1. monoclinic BaSnSb2O8 in C2/m: HSE theoretical smallest direct gap 3.714 eV
2. hexagonal vanadium monoxide (VO) in P-62m, on the lattice of TiO: TASK (remark: doubtful) density of states within about 0.2 eV of the Fermi level 1.040 states/eV per atom, spin polarisation near the Fermi level 52.11 %, largest spin moment on one atom 2.287 μB